First-principles data

Crystal; Case; Method; Remark; Migration energy of the Co–vacancy pair on Ir sites along [-101] [eV]; Migration energy of the Co–vacancy pair on Ir sites along [1-21] [eV]
Co migration along the Ti-terminated Ir(111)/TiN(111) coincidence interface; domain-matched at 16:13 surface unit cells, 13.9° twist, TiN carrying strains of 0.8% and 0.8%; RPBE; "the same calculation in r2SCAN missed its lab check; an idealized interface"; 2.40; 2.40